Calculated properties

formula	space group	method	remark	result
ScZrN2	P4/mmm	r²SCAN	-	energy released on reaction with solid Cu 0.00 eV per Cu atom; relative mass increase Δm/m0 for the first Cu uptake step 0.0 %
YThN2	P4/mmm	r²SCAN	the crystal is unstable	energy released on reaction with solid Cu 0.08 eV per Cu atom